compound, system, method, remark, diameter of the widest opening once the most weakly held molecule is removed [Å]
amorphous HfO2 with 6.7 OH per 100 Å² of surface, "full inhibitor layer of imidazole (bound by imidazole + OH* → C3H3N2* + H2O), supercell area 1.19 nm², surface density 3.3 molecules per nm²", r2SCAN+rVV10, one patch of a glass that a learned potential made; the full layer is unfavourable at 200 °C and 100 Pa, 4.9